DFT results

At the r2SCAN+rVV10 level, K4Tl8La4SeS11 [Pm] shows a maximum acousto-optic figure of merit M2 for longitudinal waves of 678.40 10⁻¹⁵ s³/kg, a largest Brillouin scattering figure of merit n⁷p²/ρv of 3464 10⁻⁹ m² s/kg and a dn_avg/dP of 88.26 10⁻³ per GPa.
At the r2SCAN+rVV10 level, ordered Cs2Te1.5S1.5 [No. 11] shows a maximum acousto-optic figure of merit M2 for longitudinal waves of 3520.47 10⁻¹⁵ s³/kg, a largest Brillouin scattering figure of merit n⁷p²/ρv of 4801.9 10⁻⁹ m² s/kg, a dn_avg/dP of 147.94 10⁻³ per GPa and a max. stress optical coefficient (SOC) of 408.3 per TPa.